DFT results

1. the reaction CH3* + O* → CH2* + OH* on Pt(111): rev-vdW-DF2 (remark: this method missed its lab check) activation barrier from the separately adsorbed reactants 1.46 eV
2. formation of Hhfac* and OH* from hfac* and H₂O* on Rh(211), Hhfac: hexafluoroacetylacetone (enol), hfac: hexafluoroacetylacetonate: r2SCAN+rVV10//rev-vdW-DF2 (remark: the same calculation in rev-vdW-DF2 missed its lab check; the slab's lower magnetic state isn't used) activation barrier from the separately adsorbed reactants 0.42 eV
3. reaction CH₃C(C)NCHC* + O* → CH₂C(C)NCHC* + OH* on the Ni(111) surface: r2SCAN+rVV10//rev-vdW-DF2 (remark: the same calculation in rev-vdW-DF2 missed its lab check) activation barrier from the separately adsorbed reactants 1.19 eV
4. reaction Al(CH3CH(CH2)CH3)3Cl* + TiCpCl2* → Al(CH3CH(CH2)CH3)2Cl* + Ti(CH3CH(CH2)CH3)CpCl2* on Al-terminated Al3Ti(110): RPBE//rev-vdW-DF2 (remark: further bonds break past the saddle) activation barrier from the separately adsorbed reactants 2.06 eV
5. reaction Ru(EtCp)2* + H* → Ru(EtCp)* + EtCpH* on Al-terminated RuAl(100), EtCpH: 1-ethylcyclopentadiene: optB88-vdW//rev-vdW-DF2 (remark: the same calculation in rev-vdW-DF2 missed its lab check; only an estimate, as no saddle converged) activation barrier from the separately adsorbed reactants 2.31 eV
6. Al(CH₃)₃_ads + RuOF₄_ads → Al(CH₃)₃F_ads + RuOF₃_ads over Ru(0001): optB88-vdW//rev-vdW-DF2 (remark: the same calculation in rev-vdW-DF2 missed its lab check; only an estimate, as no saddle converged; the top lies below the separated reactants or products) activation barrier from the separately adsorbed reactants -0.36 eV
7. reaction of adsorbed Si₃H₈ with adsorbed Cl to give adsorbed SiH₃SiH₂SiH₂ and HCl on silicon-terminated IrSi(011) (lattice constants b < a < c): rev-vdW-DF2 (remark: this method missed its lab check; only an estimate, as no saddle converged; further bonds break past the saddle) activation barrier from the separately adsorbed reactants 0.33 eV
8. AlCl₃* + ScCl₃* → AlCl₄* + ScCl₂* on Al₃Sc(111) (Al/Sc termination): r2SCAN+rVV10//rev-vdW-DF2 (remark: the same calculation in rev-vdW-DF2 missed its lab check; only an estimate, as no saddle converged; further bonds break past the saddle; the top lies below the separated reactants or products) activation barrier from the separately adsorbed reactants 0.41 eV
9. Langmuir–Hinshelwood step Ti(C₂H₅)Br₃* + H* → TiBr₃* + C₂H₆* on the Al-terminated (110) face of γ-TiAl: optB88-vdW//rev-vdW-DF2 (remark: the same calculation in rev-vdW-DF2 missed its lab check; a much lower path may exist) activation barrier from the separately adsorbed reactants 1.32 eV
10. reaction Ti(CH3)Cl3* + Si* → Ti(CH3)Cl2* + SiCl* on Si-terminated C49-TiSi2(021) (axes a < c < b): optB88-vdW//rev-vdW-DF2 (remark: the same calculation in rev-vdW-DF2 missed its lab check) activation barrier from the separately adsorbed reactants 0.57 eV
11. *CoCl₂ + *H → *CoCl + *HCl on the mixed Al/Co-terminated CoAl(110) surface: optB88-vdW//rev-vdW-DF2 (remark: the same calculation in rev-vdW-DF2 missed its lab check; the program warned about an electronic state) activation barrier from the separately adsorbed reactants 2.05 eV
12. reaction Al(C₂H₅)₂* + TaCl₅* → Al(C₂H₅)₂Cl* + TaCl₄* on the Al-terminated Al₃Ta(110) surface: rev-vdW-DF2 (remark: this method missed its lab check; the top lies below the separated reactants or products) activation barrier from the separately adsorbed reactants -0.01 eV
13. the reaction Al(CH3CH(CH2)CH3)3Cl* + RhCl2* → Al(CH3CH(CH2)CH3)2Cl* + Rh(CH3CH(CH2)CH3)Cl2* on Al/Rh-terminated RhAl(110): r2SCAN+rVV10//rev-vdW-DF2 (remark: the same calculation in rev-vdW-DF2 missed its lab check; a much lower path may exist; further bonds break past the saddle) activation barrier from the separately adsorbed reactants 1.28 eV
14. the reaction NH* + O* → OH* + N* on Mo(111): RPBE//rev-vdW-DF2 activation barrier from the separately adsorbed reactants 0.45 eV
15. the reaction Ni(CH2CHCH2)(Cp)* + H* → Ni(Cp)* + CH3CHCH2* on Ni/Si-terminated NiSi(111): RPBE//rev-vdW-DF2 (remark: the barrier may be far too high, as the path may not begin at the reactant's lowest pose; only an estimate, as no saddle converged) activation barrier from the separately adsorbed reactants 1.38 eV
16. reaction Ni(tmeda)Cl2* + Si* → Ni(tmeda)Cl* + SiCl* on Ni-terminated δ-Ni2Si(100) (axes b < a < c), tmeda: tetramethylethylenediamine: r2SCAN+rVV10//rev-vdW-DF2 (remark: the same calculation in rev-vdW-DF2 missed its lab check; the surface itself rearranges) activation barrier from the separately adsorbed reactants 0.61 eV
17. reaction WOCl₄* + H* → WOCl₃* + HCl* on the W(110) surface: RPBE//rev-vdW-DF2 (remark: the barrier may be far too high, as the path may not begin at the reactant's lowest pose; only an estimate, as no saddle converged) activation barrier from the separately adsorbed reactants 2.01 eV
18. the reaction Ir(CH2CHCHCH2)(Cp)* + O* → Ir(Cp)* + CH2CHCH(CH2)O* on Ir(111): rev-vdW-DF2 (remark: this method missed its lab check; the path may rise further; only an estimate, as no saddle converged) activation barrier from the separately adsorbed reactants 0.82 eV
19. the reaction MoCl5* + Si* → MoCl4* + SiCl* on Si-terminated tetragonal MoSi2(112) precovered with 16.9 Si per nm², 1.24 nm² cell: RPBE//rev-vdW-DF2 (remark: the surface itself rearranges; the layer rearranges into a lower form than its reference; the layer has a lower arrangement that the search missed) activation barrier from the separately adsorbed reactants 1.12 eV
20. reaction Co(iPr-amd)* + H* → Co* + HiPr-amd* on Co/Si-terminated CoSi(100), HiPr-amd: N,N'-diisopropylacetamidine, iPr-amd: N,N'-diisopropylacetamidinate: RPBE//rev-vdW-DF2 (remark: only an estimate, as no saddle converged) activation barrier from the separately adsorbed reactants 1.63 eV
21. conversion of SiCl* + H* to HCl* + Si* over PtSi(011) with Si termination (b the shortest axis, c the longest): optB88-vdW//rev-vdW-DF2 (remark: the same calculation in rev-vdW-DF2 missed its lab check) activation barrier from the separately adsorbed reactants 1.92 eV
22. surface step WCl₆* + H* ⟶ WCl₅* + HCl* on tetragonal WSi₂(112) terminated by Si: optB88-vdW//rev-vdW-DF2 (remark: the same calculation in rev-vdW-DF2 missed its lab check; only an estimate, as no saddle converged) activation barrier from the separately adsorbed reactants 1.29 eV
23. reaction CCCHO* + O* → CCCO* + OH* on the Cu(111) surface: optB88-vdW//rev-vdW-DF2 (remark: the same calculation in rev-vdW-DF2 missed its lab check) activation barrier from the separately adsorbed reactants 0.85 eV
24. reaction Co(Cp)* + O* → Co(cyclo[CCHCHCHCH])* + OH* on Co(0001): RPBE//rev-vdW-DF2 activation barrier from the separately adsorbed reactants 1.63 eV